Formula & Case & Method & Remark & Shortest Hf–O bond [Å] & Largest bond length d(Hf–O) [Å] & d_min(Hf_ads–O_surf) [Å] & Longest Hf–O(surf) bond length [Å] & z coordinate relative to the highest non-hydrogen atom of the slab without adsorbate [Å] \\
\hline
α-cristobalite SiO2(101) slab with single (Q3) silanols at a coverage of 4.9 nm⁻² & Hf atom (in Cl3H2HfO3Zr; bonded to 3 O, and to 2 O of the surface) of the adsorbed product of the step Hf-O-H* + ZrCl4 → Hf-O-ZrCl3* + HCl (earlier: HfCl4 binds at O-H and loses Cl as HCl, then H2O replaces the grafted group's Cl with OH, releasing HCl (three times)), θ = 0.61 nm⁻² & r2SCAN+rVV10 & the product may have lower forms & 1.96 & 2.07 & 1.93 & 2.27 & 1.1 \\